Calculations on tetragonal Ga4Zn3IrLa2 (#115) with DFT-r2SCAN yield a resistivity times mean free path along worst axis of 17.6 ×10⁻¹⁶ Ω m².